tetragonal AgIn3 [P4/mmm]
functional: MACE-MPA-0 (machine-learned potential)
remark: without LO-TO splitting
highest-frequency Γ mode without LO–TO splitting: 107 1/cm

ZrHfCN [P4/mmm]
functional: SevenNet-l3i5 (machine-learned potential)
VRH shear modulus G: 148.2 GPa
Hill-averaged Young's modulus: 372.6 GPa
C11: 447.3 GPa
C12: 190.8 GPa
C13: 130.8 GPa
C33: 504.5 GPa

orthorhombic DyLaNi2C4 [Amm2], +2.4% (001) biaxial strain, out-of-plane dimension fixed
functional: DFT-PBEsol
density of electronic states g(E) within roughly 0.2 eV on either side of the Fermi level: 0.996 states/eV per atom
spin polarisation in the vicinity of the Fermi level: -70.06 %
maximum site-projected spin moment: 4.682 Bohr magnetons
E_strain: 14.88 meV per atom
mean in-plane stress (negative in compression): 7.423 GPa

monoclinic In2AlGaO6 [Cm], biaxially strained by +0.8% in the (001) plane
functional: DFT-PBEsol
cell volume per atom: 12 A^3/atom

Fe2Co5Ni [P4/mmm]
functional: DFT-PBE
remark: doubtful: it includes the strain energy of another functional's geometry
E_form: 0.0 eV/atom

cubic BaSnO3 [Pm-3m]
functional: SevenNet-l3i5 (machine-learned potential)
E − E(Imma): 0.00 meV per atom

tetragonal SrGaSi2 [P4/mmm], under 0.5 GPa pressure
functional: revPBE
density of electronic states g(E) within roughly 0.2 eV on either side of the Fermi level: 0.557 states/eV per atom

hexagonal HgGeNP [P-6m2], cell parameters taken from HgSiNP
functional: DFT (LDA)
remark: doubtful
avg. Fermi velocity vF: 2.898 10⁵ m/s

trigonal Zr3Mo3C2N4 [P3m1]
functional: MS2
remark: doubtful: it includes the strain energy of another functional's geometry
E_form: -0.6 eV/atom

orthorhombic LaHfPt2 [Amm2]
functional: DFT (LDA)
cell volume per atom: 21 A^3/atom

fluorite-type LaH2 [Fm-3m], -0.75% uniaxial strain along [001]
functional: PET-OMAD-S (machine-learned potential)
remark: without LO-TO splitting
highest-frequency Γ mode without LO–TO splitting: 814 1/cm

La2O2Te [I4/mmm]
functional: DFT-PBE
E_form: -3.0 eV/atom

trigonal Hf4Cr2BN [P-3m1]
functional: MACE-MPA-0 (machine-learned potential)
minimum optical phonon frequency ω_min at the Γ point (imaginary modes negative): 31.33 1/cm

SiGe5N8 [Pm], +1.5% shear strain between [010] and [001]
functional: PET-OMat-S (machine-learned potential)
E_strain: 0.626 meV per atom
shear stress component: 1.066 GPa

InGa5N6 [Cm], +1.5% biaxial strain in the (001) plane
functional: DFT-PBEsol
a-axis lattice constant: 12.13 Å
length of lattice vector b: 3.282 Å
c: 7.635 Å
calculated density: 6.206 g/cm3
average nearest-neighbor distance: 1.967 Å
minimum first-shell distance around N: 1.934 Å

monoclinic Li2TaNbO6 [C2], [010] axis strained uniaxially by +1.5%
functional: DFT-r2SCAN
theoretical Eg^dir: 4.247 eV

rhombohedral HfWCN [R3m]
functional: LDA (VWN)
density of electronic states g(E) within roughly 0.2 eV on either side of the Fermi level: 0.318 states/eV per atom
avg. Fermi velocity vF: 6.284 10⁵ m/s

cesium hexaiodostannate double perovskite
functional: DFT-PBEsol
bulk modulus K: 11 GPa

tetragonal ScBa2NbO6 [P4/mmm]
functional: DFT (LDA)
cell volume per atom: 14 A^3/atom

monoclinic PdHgP4 [Pc]
functional: PET-MAD-S 1.6 (machine-learned potential)
bulk modulus K: 76 GPa

trigonal HfMo3N4 [P-3m1], strained +6.75% in shear between [1-100] and [0001]
functional: DFT-PBEsol
average nearest-neighbor distance: 2.124 Å
minimum first-shell distance around N: 2.099 Å
longest N bond length in the first coordination shell: 2.283 Å

trigonal CaMn2Sb2 [P-3m1]
functional: DFT-PBEsol
minimum optical phonon frequency ω_min at the Γ point (imaginary modes negative): 62.24 1/cm

orthorhombic NaK3H4 [Pmmm]
functional: DFT (LDA)
isotropic aggregate VS: 2.893 km/s
Debye temperature ΘD from the average sound velocity: 358.2 K

θ-CuGa2 [P4/mmm]
functional: DFT-r2SCAN
remark: without LO-TO splitting
highest-frequency Γ mode without LO–TO splitting: 247 1/cm